Computed values

Task: estimate the SOGGA11 result for the V_{Pt}⁰ defect in Co2 Pt1 (space group Pnma, No. 62) (supercell of 24 atoms, under cobalt-rich conditions) (remark: doubtful: it includes the strain energy of another functional's geometry).
Answer: E_f 1.4 eV

Task: estimate the MS-PBEl result for a Mo6 Nb1 V2 W3(010) slab (space group Cmmm, No. 65) (9.4 Å thick layer) (remark: doubtful: it includes the strain energy of another functional's geometry).
Answer: γ_surf 3.7 J/m^2

Task: estimate the PET-OMat-S (machine-learned potential) result for a Ni2 Pt1(001) slab (space group Cmcm, No. 63) (9.2 Å thick layer).
Answer: γ_surf 2.2 J/m^2

Task: estimate the DFT (r2SCAN) result for a Ba2 Cu1 O3(100) slab (space group Immm, No. 71) (7.5 Å thick layer).
Answer: theoretical VBM–CBM gap 0.0 eV

Task: estimate the HISS result for the Cl_{B} defect (8-fold site) in B6 Ca1 W2 (space group Immm, No. 71) (1 in every 18 substituted).
Answer: density of states within about 0.4 eV of the Fermi energy 0.198 states/eV per atom

Q: What does SevenNet-0 (machine-learned potential) give for Ru1 Sc4 Zn1 (space group P4/mmm, No. 123) (remark: doubtful: it relaxed to a cell whose proportions differ from the given one's by over 8%; without LO-TO splitting)?
A: The highest Γ-point phonon frequency is 201 cm-1.

Q: What does hybrid DFT (HSE06) give for the V_{Pt}⁰ defect (next to 4 Mg and 8 Pt) in Al1 Mg1 Pt6 (space group P4/mmm, No. 123) (supercell size: 32 atoms, reference: pure elements) (remark: doubtful: it includes the strain energy of another functional's geometry)?
A: The E_f is 2.3 eV.

Q: What does DD-RSH-CAM give for the H_{O} defect (site 2 of 2) in O4 Pd1 S1 (space group C2/c, No. 15) (1 in every 32 substituted) (remark: doubtful)?
A: The theoretical max. energy gap near E_F is 4.291 eV.

Q: What does hybrid DFT (HSE06) give for an ordered Hf2CSi0.5Ge0.5(11-20) slab (space group P-6m2, No. 187) (6.5 Å thick layer) (remark: doubtful: the cell's symmetry or starting geometry may have kept it from a lower structure)?
A: The work function Φ is 3.3 eV.

Task: estimate the MGGAC result for the Na_{Zn} defect in ZnSiO3 ilmenite (1 in every 8 substituted).
Answer: net spin magnetization integrated over the cell 0.998 μ_B and highest spin moment of any atom 0.059 μ_B

Q: What does r2SCAN0 give for Ag3 Au1 Ca2 S8 Si2 (space group P2, No. 3)?
A: The median optical transition energy is 7.652 eV.

Q: What does BEEF-vdW give for the Ta_{V} defect (site 3 of 5) in Ru1 V11 (space group C2/m, No. 12) (1 in every 22 substituted) (remark: doubtful: it includes the strain energy of another functional's geometry)?
A: The ΔE_sub is 0.3 eV.

Task: estimate the DFT (r2SCAN) result for an Al2 Nb1 Ni1(100) slab (space group I-4m2, No. 119) (5.7 Å thick layer).
Answer: γ_surf 2.0 J/m^2

Task: estimate the hybrid DFT (HSE06) result for a Pd2 Si2 Sr1(100) slab (space group I4/mmm, No. 139) (8.5 Å thick layer) (remark: doubtful: it includes the strain energy of another functional's geometry).
Answer: γ_surf 1.0 J/m^2

Task: estimate the rev-vdW-DF2 result for ordered In0.25Ga0.75Te0.5S0.5 (space group Pm, No. 6).
Answer: ΔH_f -0.4 eV per atom

Task: estimate the HISS result for ordered Hf0.25Zr0.5Ti0.25N (space group P-6m2, No. 187).
Answer: theoretical VBM–CBM gap 0.0 eV

Q: What does MS2 give for purple plague (AuAl2) (space group Fm-3m, No. 225)?
A: The density of states within about 0.4 eV of the Fermi energy is 0.296 states/eV per atom.

Q: What does PET-OMAD-S (machine-learned potential) give for Ba1 In5 Y4 (space group P4/mmm, No. 123)?
A: The mean atomic volume is 27 A^3/atom.

Q: What does MACE-MPA-0 (machine-learned potential) give for Ag4 Al3 Cu1 (space group P2/m, No. 10)?
A: The mean atomic volume is 16 A^3/atom.

Q: What does hybrid DFT (HSE06) give for the V_{Zn}⁰ defect (4-fold site) in Ba2 Ga1 Pd4 Zn3 (space group P-4m2, No. 115) (supercell size: 30 atoms, reference: pure elements) (remark: doubtful: it includes the strain energy of another functional's geometry)?
A: The E_f is 1.0 eV.

Q: What does DFT (PBEsol) give for the Au_{W} defect in ReO3-type WO3 (1 in every 8 substituted)?
A: The ΔE_sub is 11.5 eV.

Task: estimate the hybrid DFT (HSE06) result for Ba1 Si2 (space group C2/m, No. 12).
Answer: density of states within about 0.2 eV of the Fermi energy 0.276 states/eV per atom

Task: estimate the rev-vdW-DF2 result for an Ir2 Zn1 Zr1(110) slab (space group Fm-3m, No. 225) (6.6 Å thick layer) (remark: doubtful).
Answer: density of states within about 0.2 eV of the Fermi energy 0.646 states/eV per atom

Q: What does hybrid DFT (HSE06) give for a L12 Fe3Ge(311) slab (6.5 Å thick layer)?
A: The work function Φ is 4.3 eV.